bare Ru(0001), C atom (in CH3; bonded to 3 H, and to 3 Ru of the surface) of reacted Pt(MeCp)Me3 (split into C2H6Pt (on Ru), C6H7 (on Ru) and CH3 (on Ru)), coverage 0.99 per nm² | r2SCAN+rVV10 (remark: other products may be lower) | shortest bond length C-H 1.11 Å | longest bond length C-H 1.12 Å | shortest bond length C-Ru (to the surface) 2.26 Å | longest bond length C-Ru (to the surface) 2.34 Å | height above the adsorbate-free surface's top heavy atom 1.7 Å
(0001) surface of β-Si3N4 with NH2 and NH coverages of 6.0 and 6.0 nm⁻², C atom (in C6H18HfN3; bonded to 3 H and N; one of 6 alike) of the adsorbed product of the step N-H* + HfCp(NMe2)3 → N-Hf(NMe2)3* + CpH, adsorbed at a surface density of 0.67 × 10¹⁴ per cm² | r2SCAN+rVV10 (remark: the product may have lower forms) | shortest bond length C-H 1.09 Å | longest bond length C-H 1.10 Å | bond length C-N 1.46 Å | height above the adsorbate-free surface's top heavy atom 3.2 Å
amorphous SiO2 bearing 4.1 silicon-bound CH3 groups per square nanometer, C atom (in CH3; bonded to 3 H, and to Si of the surface) of reacted AlMe3 (split into C2H6Al (on O) and CH3 (on Si)), adsorbed at a surface density of 0.69 × 10¹⁴ per cm² | r2SCAN+rVV10 (remark: one small patch, and a learned potential made the glass; other products may be lower) | shortest bond length C-H 1.09 Å | longest bond length C-H 1.10 Å | bond length C-Si (to the surface) 1.86 Å | height above the adsorbate-free surface's top heavy atom -0.5 Å
ZnO(0001) (wurtzite, hydroxylated, 5.6 bridging OH/nm²), C atom (in C2H5Zn; bonded to 2 H, C and Zn) of the adsorbed product of the step O-H* + ZnEt2 → O-ZnEt* + C2H6, adsorbed at a surface density of 0.92 × 10¹⁴ per cm² | r2SCAN+rVV10 (remark: the slab has an unscreened polarization field; the product may have lower forms) | shortest bond length C-H 1.09 Å | longest bond length C-H 1.10 Å | bond length C-C 1.53 Å | bond length C-Zn 1.96 Å | height above the adsorbate-free surface's top heavy atom 2.4 Å